Calculated properties

Calculations on Co$_2$SbAsS$_2$ (space group P2$_1$) with PET-MAD-S 1.6 (machine-learned potential) yield a lowest optical phonon frequency at Γ (imaginary shown as negative) of 122.6 cm⁻¹.
Calculations on In2SiO5 (space group Cmcm) with DFT (r2SCAN) yield a harmonic mean of the directional hole effective masses of 1.672 m₀.
With hybrid DFT (HSE06), we obtain for YNiGe$_2$ (space group Amm2) a density of electronic states g(E) within roughly 0.2 eV on either side of the Fermi level of 0.335 states/eV per atom and a mean Fermi velocity ⟨v$_F$⟩ of 4.654 10⁵ m/s.
With DFT (LDA), we obtain for Ir6Zn3Al2Ga (space group Immm) a density of electronic states g(E) within roughly 0.4 eV on either side of the Fermi level of 0.317 states/eV per atom.